First-principles data

With BEEF-vdW, we obtain for V6NiBi2 [P-62m] (on the lattice of Ti6NiBi2) a magnetization M of 0.00 μB per atom.
Calculations on FeCo3Pt4Ni6 [Pm] with r²SCAN+rVV10 yield a formation energy of 0.00 eV atom⁻¹.